Simulation summary

When monoclinic Cu2Rh3IrSc6 (space group Cm) is calculated with r2SCAN, the volume is 16.8 Å³ per atom.

We ran MACE-MPA-0 (machine-learned potential) on BaHfSn2O7 (space group C2) and found that its volume is 16.6 Å³ per atom.

We ran r2SCAN on monoclinic Sn8Rh4LaCa3 (space group Cm) and found that its volume is 22.6 Å³ per atom.

We ran HSE06 on monoclinic Al4Sc3YO12 (space group Pm) and found that its volume is 9.5 Å³ per atom.